First-principles data

crystal	case	method	remark	shortest bond length Ru-Ru [Å]	longest bond length Ru-Ru [Å]	bond length Ru-Si (to the adsorbate) [Å]
Ru(0001)-(2×2) with 0.25 ML of O in hcp sites	surface Ru atom (bonded to 9 Ru, and to Si of the adsorbate; 1.2 Å below the adsorbate-free surface's top heavy atom) beside reacted SiBr4 (split into Br2Si (on O and Ru) and 2 × Br (on Ru)), coverage 0.99 per nm²	r2SCAN+rVV10	other products may be lower	2.57	2.75	2.38